DFT results

MS0 predicts that Y2Sc2Cu4O4TeSe3 (I4mm) (remark: doubtful: it includes the strain energy of another functional's geometry) has an enthalpy of mixing ΔH_mix from the P4mm end members YScCu2O2Se2 and YScCu2O2Te2 of -0.279 meV atom⁻¹.